Simulation summary

Formula & Space group & System & Functional & Remark & Result \\
\hline
NbPt2Ta3W2 & Pmm2 & - & MACE-MPA-0 (machine-learned potential) & without LO-TO splitting & highest-frequency Γ mode without LO–TO splitting 178 cm⁻¹ \\
LaCoIn5 & P4/mmm & +2.25% shear strain between [100] and [001] & PBEsol+DMFT & - & largest local d moment surviving at long times in the paramagnet 0.157 Bohr magnetons; largest instantaneous d-shell magnetic moment 1.414 Bohr magnetons; m*/m_band 1.203 \\
Hg5Se4Te & R3m & - & GGA-PBEsol & - & ΔH_f -0.18 eV per atom \\
FeIr6Al & P4/mmm & spins parallel & vdW-DF-cx & doubtful & total magnetic moment per atom 0.30 μB/atom \\
Al5AsP2Sb2 & Imm2 & under 1.5 GPa & GGA-PBEsol & - & electron effective mass m* 0.24 m_0 \\
CoFe3Sc2Si4 & Pma2 & - & GGA-PBE & - & maximum local spin moment 1.530 Bohr magnetons \\
α-O4Sr2V & I4/mmm & - & PBEsol+DMFT & - & largest local d moment surviving at long times in the paramagnet 0.688 Bohr magnetons; largest instantaneous d-shell magnetic moment 1.578 Bohr magnetons; m*/m_band 2.097 \\
MnFe3PtNi & Pmm2 & - & PET-OMat-S (machine-learned potential) & without LO-TO splitting & highest-frequency Γ mode without LO–TO splitting 260 cm⁻¹ \\
NaMnAsO4 & I-4 & spins up-up-down & MS-PBEl & - & maximum local spin moment 4.463 Bohr magnetons; energy relative to the ferromagnetically initialized state -2.570 meV per Mn atom \\
Al5Cu4Pt & P4/mmm & - & r²SCAN & - & volume 13.3 Å3/atom \\
Al3Ru4Ti & P4/mmm & - & r²SCAN & - & N(E) within ~0.2 eV of E_F 0.703 states/eV per atom \\
CaGe2P2 & R-3m & - & BEEF-vdW & doubtful: it includes the strain energy of another functional's geometry & ΔH_f -0.44 eV per atom \\
C6H8N2O2 & P2_1/c & under biaxial strain of +1% in the (010) plane & r2SCAN0 & - & theoretical VBM–CBM gap 4.13 eV \\
W2Mo2P5As3 & Cm & - & PET-OMAD-S (machine-learned potential) & without LO-TO splitting & highest-frequency Γ mode without LO–TO splitting 474 cm⁻¹ \\
Al8AsN2P3Sb2 & C2 & - & SevenNet-0 (machine-learned potential) & - & bulk modulus 82 GPa \\
Ga5N2P2As & C2221 & - & WC & doubtful: it includes the strain energy of another functional's geometry & ΔE vs. Imm2 order -0.645 meV/atom \\